Compound; System; Functional; Remark; Result
vacuum-separated HfO2 (111) slab containing 6 cation layers and constructed from the monoclinic structure (space group P21/c); unpassivated, 1 Al on Hf sites plus 1 interstitial H per 49 Å² surface cell, dopants in the subsurface cation layer; one-shot HSE06 on r²SCAN+rVV10 orbitals and geometries; "not checked against measurements; the k-mesh can miss a band edge"; "IE (dopant-side face) 7.91 eV; ionization energy I of the face farther from the dopants 7.93 eV; electron affinity χ on the dopant side 2.09 eV; electron affinity (E_vac − E_C), far face 2.10 eV; calculated E_g (counting any surface states) 5.83 eV"
a free-standing (001) film of 6 cation layers cut from monoclinic (P21/c) Hf0.5Zr0.5O2; Hf and Zr in alternate planes, with 3 H2O taken up on each face per 27 Å² cell; HSE06 on r²SCAN+rVV10 geometries; "not checked against measurements; some molecules are loosely bound and turn easily; sensitive to the arrangement of H; the k-mesh can miss a band edge"; "ionisation energy on the higher-vacuum-level side 7.93 eV; electron affinity referenced to the higher of the slab's two vacuum levels 2.38 eV; electron affinity of the surface with the lower vacuum level 1.19 eV"
a free-standing (101) film of 6 cation layers cut from tetragonal (P42/nmc) Hf0.5Zr0.5O2; indexed on a 3.6 × 3.6 × 5.2 Å cell, Hf and Zr in alternate planes, bare, doped with 1 Zn for Hf and 1 O vacancy per 45 Å² cell, dopants in the second cation layer; r²SCAN+rVV10; "not checked against measurements; the doped film is only metastable; the k-mesh can miss a band edge"; "IE (dopant-side face) 6.22 eV; ionization energy I of the face farther from the dopants 7.15 eV; electron affinity χ on the dopant side 1.84 eV; electron affinity (E_vac − E_C), far face 2.77 eV; calculated E_g (counting any surface states) 4.38 eV"
isolated slab of 6 cation layers cleaved from bulk rutile SnO2 (P42/mnm) along the (110) plane; 2 × 1 lateral supercell, no passivation, In_Sn ×2 and V_O ×1 per 43 Å² cell, dopants in the mid-slab layers; r²SCAN+rVV10; "not checked against measurements; the k-mesh can miss a band edge"; "IP (average of both sides) 7.76 eV; mean of the top- and bottom-surface EAs 6.64 eV; calculated E_g (counting any surface states) 1.13 eV"
free-standing Al2O3(001) (θ parent phase, C2/m, thickness of 6 cation layers); indices defined for lattice constants 11.8, 2.9, 5.6 Å, nothing adsorbed; r²SCAN+rVV10; "not checked against measurements; the k-mesh can miss a band edge"; "IP (average of both sides) 8.63 eV; mean of the top- and bottom-surface EAs 4.70 eV; calculated E_g (counting any surface states) 3.93 eV"
freestanding (001)-oriented Hf0.5Zr0.5O2 thin film 6 cation layers thick, cut from the ferroelectric orthorhombic Pca2_1 phase; P ∥ c, Hf/Zr layer-ordered, 1×2 supercell, passivated by 2 OH⁻ on the +P face and 2 H⁺ on the −P face, 1 Mg_Hf + 1 V_O per 53 Å², dopants in the top cation layer of the −P face; r²SCAN+rVV10; "not checked against measurements; includes a lasting rearrangement of the host; sensitive to the arrangement of H; the k-mesh can miss a band edge"; "IE (positive polar face) 6.65 eV; ionization potential of the negatively polarized surface 5.65 eV; EA of the positively polarized surface 2.64 eV; electron affinity (negative polarization face) 1.64 eV; calculated E_g (counting any surface states) 4.01 eV"
antipolar Pbca Hf0.5Zr0.5O2 (001) slab in vacuum (6 cation layers); Miller indices for a 10.0 × 5.2 × 5.1 Å cell, alternating Hf and Zr planes, unpassivated, 2 Gd_Hf + 1 V_O per 53 Å² cell, dopants in the surface cation layer; one-shot HSE06 on r²SCAN+rVV10 orbitals and geometries; "not checked against measurements; includes a lasting rearrangement of the host; the k-mesh can miss a band edge; 4f levels left out"; "IE (dopant-side face) 7.55 eV; ionization energy I of the face farther from the dopants 7.72 eV; electron affinity χ on the dopant side 2.54 eV; electron affinity (E_vac − E_C), far face 2.71 eV; calculated E_g (counting any surface states) 5.01 eV"
freestanding (010)-oriented Hf0.5Zr0.5O2 thin film 6 cation layers thick, cut from the ferroelectric orthorhombic Pca2_1 phase; polar axis c, Hf and Zr in alternate planes, 2×1 cell, bare, doped with 1 Ge for Hf per 53 Å² cell, dopants in the second cation layer; r²SCAN+rVV10; "not checked against measurements; the k-mesh can miss a band edge"; "IE (dopant-side face) 8.23 eV; ionization energy I of the face farther from the dopants 8.07 eV; electron affinity χ on the dopant side 4.33 eV; electron affinity (E_vac − E_C), far face 4.17 eV; calculated E_g (counting any surface states) 3.90 eV"
a free-standing (-111) film of 6 cation layers cut from monoclinic (P21/c) ZrO2; 2×1 cell, bare, doped with 2 La for Zr and 1 O vacancy per 89 Å² cell, dopants in the second cation layer; one-shot HSE06 on r²SCAN+rVV10 orbitals and geometries; "not checked against measurements; the k-mesh can miss a band edge"; "IE (dopant-side face) 7.40 eV; ionization energy I of the face farther from the dopants 7.58 eV; electron affinity χ on the dopant side 2.54 eV; electron affinity (E_vac − E_C), far face 2.71 eV; calculated E_g (counting any surface states) 4.87 eV"
a free-standing (100) film of 6 cation layers cut from polar orthorhombic (Pca21) HfO2; polar axis c, 1×2 cell, bare, doped with 1 Ce for Hf per 51 Å² cell, dopants in the second cation layer; one-shot HSE06 on r²SCAN+rVV10 orbitals and geometries; "not checked against measurements; the k-mesh can miss a band edge"; "IE (dopant-side face) 8.33 eV; ionization energy I of the face farther from the dopants 8.44 eV; electron affinity χ on the dopant side 3.75 eV; electron affinity (E_vac − E_C), far face 3.86 eV; calculated E_g (counting any surface states) 4.58 eV"
a free-standing (100) film of 6 cation layers cut from β (C2/m) Ga2O3; indexed on a 12.2 × 3.0 × 5.8 Å cell, 2×1 cell, bare, doped with 2 N for O and 1 O vacancy per 35 Å² cell, dopants in the outermost cation layer; r²SCAN+rVV10; "not checked against measurements; the k-mesh can miss a band edge"; "IE (dopant-side face) 6.57 eV; ionization energy I of the face farther from the dopants 5.80 eV; electron affinity χ on the dopant side 5.14 eV; electron affinity (E_vac − E_C), far face 4.36 eV; calculated E_g (counting any surface states) 1.43 eV"
vacuum-separated ZrO2 (-111) slab containing 6 cation layers and constructed from the monoclinic structure (space group P21/c); bare slab, 2 Sc_Zr + 1 V_O per 44 Å² cell, Sc in the middle layers; r²SCAN+rVV10; "not checked against measurements; the k-mesh can miss a band edge"; "ionisation energy on the higher-vacuum-level side 6.85 eV; lower of the two faces' vacuum levels minus the valence band edge energy 6.73 eV; electron affinity referenced to the higher of the slab's two vacuum levels 3.18 eV; electron affinity of the surface with the lower vacuum level 3.06 eV; calculated E_g (counting any surface states) 3.68 eV"
freestanding (111)-oriented HfO2 thin film 5 cation layers thick, cut from the ferroelectric orthorhombic Pca2_1 phase; c-axis polarization, NH-for-O substitution on both sides of the slab (4 per side, cell area 45 Å²); r²SCAN+rVV10; "not checked against measurements; sensitive to the arrangement of H; the k-mesh can miss a band edge"; "IE (positive polar face) 3.82 eV; ionization potential of the negatively polarized surface 5.25 eV; calculated E_g (counting any surface states) 2.79 eV"
unsupported (101) thin film of I41/amd anatase TiO2 with a thickness of 6 metal-atom layers; p(2×1), clean surfaces, 2 Sm on Ti sites plus 1 O vacancy per 39 Å², dopants one cation layer below the surface; one-shot HSE06 on r²SCAN+rVV10 orbitals and geometries; "not checked against measurements; the k-mesh can miss a band edge; 4f levels left out"; "IE (dopant-side face) 7.82 eV; ionization energy I of the face farther from the dopants 8.39 eV"
6-cation-layer (100) free-standing slab of ZnO in the body-centred tetragonal (P42/mnm) phase; indices based on a 5.5 × 5.5 × 3.3 Å unit cell, 2×1 supercell, coverage of 4 H2O per 36 Å² on each side; r²SCAN+rVV10; "the same calculation in HSE06 missed its lab check; some molecules are loosely bound and turn easily; sensitive to the arrangement of H; the k-mesh can miss a band edge"; IP (bulk VBM, average of both sides) 5.84 eV
a free-standing (011) film of 12 cation layers cut from non-polar orthorhombic (Pbcn) ZrO2; indexed on a 5.0 × 5.6 × 5.2 Å cell, bare; one-shot HSE06 on r²SCAN+rVV10 orbitals and geometries; "this method missed its lab check; the Pbcn crystal isn't quite a minimum; it may have no barrier to the lower form; only metastable; the k-mesh can miss a band edge"; IP (bulk VBM, average of both sides) 7.64 eV
a free-standing (101) film of 6 cation layers cut from tetragonal (P42/nmc) Hf0.5Zr0.5O2; indexed on a 3.6 × 3.6 × 5.2 Å cell, Hf and Zr in alternate planes, bare, doped with 2 Dy for Hf and 1 O vacancy per 45 Å² cell, dopants in the middle layers; one-shot HSE06 on r²SCAN+rVV10 orbitals and geometries; "not checked against measurements; the doped film is only metastable; the k-mesh can miss a band edge; 4f levels left out"; "ionisation energy on the higher-vacuum-level side 7.89 eV; lower of the two faces' vacuum levels minus the valence band edge energy 7.42 eV; electron affinity referenced to the higher of the slab's two vacuum levels 2.54 eV; electron affinity of the surface with the lower vacuum level 2.07 eV; calculated E_g (counting any surface states) 5.35 eV"
freestanding (111)-oriented ZrO2 thin film 6 cation layers thick, cut from the ferroelectric orthorhombic Pca2_1 phase; polar c axis, 1 OH⁻ and 1 H⁺ on the positive and negative faces respectively, doping 2 Gd_Zr and 1 O vacancy per 46 Å², dopants in the slab center; one-shot HSE06 on r²SCAN+rVV10 orbitals and geometries; "not checked against measurements; the doped film is only metastable; sensitive to the arrangement of H; the k-mesh can miss a band edge; 4f levels left out"; "IE (positive polar face) 7.29 eV; ionization potential of the negatively polarized surface 6.30 eV; EA of the positively polarized surface 2.36 eV; electron affinity (negative polarization face) 1.37 eV; calculated E_g (counting any surface states) 4.93 eV"
unsupported orthorhombic GeO2(001) film (α-PbO2 type, Pbcn, 6 cation layers); indices defined for lattice constants 4.3, 5.3, 4.8 Å, nothing adsorbed; one-shot HSE06 on r²SCAN+rVV10 orbitals and geometries; "this method missed its lab check; the k-mesh can miss a band edge"; IP (bulk VBM, average of both sides) 9.92 eV
isolated slab of 6 cation layers cleaved from bulk rutile TiO2 (P42/mnm) along the (110) plane; 2×1 in-plane supercell, bare slab, 1 Ca replacing Ti plus 1 O vacancy in a 38 Å² cell, dopants in the topmost cation layer; r²SCAN+rVV10; "not checked against measurements; the k-mesh can miss a band edge"; "IE (dopant-side face) 6.61 eV; ionization energy I of the face farther from the dopants 7.64 eV; electron affinity χ on the dopant side 4.31 eV; electron affinity (E_vac − E_C), far face 5.33 eV; calculated E_g (counting any surface states) 2.30 eV"
a free-standing (100) film of 6 cation layers cut from body-centred tetragonal (P42/mnm) AlN; indexed on a 5.3 × 5.3 × 3.1 Å cell, 2×1 cell, with 2 H2O taken up on each face per 33 Å² cell; r²SCAN+rVV10; "the same calculation in HSE06 missed its lab check; sensitive to the arrangement of H; the k-mesh can miss a band edge"; IP (bulk VBM, average of both sides) 6.60 eV
vacuum-separated HfO2 (001) slab containing 6 cation layers and constructed from the monoclinic structure (space group P21/c); 2 × 1 lateral supercell, no passivation, Sm_Hf ×2 and V_O ×1 per 53 Å² cell, dopants in the mid-slab layers; one-shot HSE06 on r²SCAN+rVV10 orbitals and geometries; "not checked against measurements; the doped film is only metastable; the k-mesh can miss a band edge; 4f levels left out"; "ionisation energy on the higher-vacuum-level side 8.19 eV; lower of the two faces' vacuum levels minus the valence band edge energy 7.63 eV; electron affinity referenced to the higher of the slab's two vacuum levels 3.35 eV; electron affinity of the surface with the lower vacuum level 2.79 eV; calculated E_g (counting any surface states) 4.84 eV"
vacuum-separated HfO2 (111) slab containing 6 cation layers and constructed from the monoclinic structure (space group P21/c); clean surfaces, 2 Gd substituting for Hf and 1 O vacancy per 49 Å² cell, dopants in the surface cation layer; one-shot HSE06 on r²SCAN+rVV10 orbitals and geometries; "not checked against measurements; the k-mesh can miss a band edge; 4f levels left out"; "IE (dopant-side face) 7.37 eV; ionization energy I of the face farther from the dopants 7.69 eV; electron affinity χ on the dopant side 1.87 eV; electron affinity (E_vac − E_C), far face 2.19 eV; calculated E_g (counting any surface states) 5.50 eV"
a free-standing (100) film of 6 cation layers cut from polar orthorhombic (Pca21) ZrO2; polar axis c, 1×2 cell, bare, doped with 2 Dy for Zr and 1 O vacancy per 51 Å² cell, dopants in the middle layers; one-shot HSE06 on r²SCAN+rVV10 orbitals and geometries; "not checked against measurements; the doped film is only metastable; the k-mesh can miss a band edge; 4f levels left out"; "ionisation energy on the higher-vacuum-level side 8.35 eV; lower of the two faces' vacuum levels minus the valence band edge energy 8.03 eV; electron affinity referenced to the higher of the slab's two vacuum levels 3.42 eV; electron affinity of the surface with the lower vacuum level 3.11 eV; calculated E_g (counting any surface states) 4.92 eV"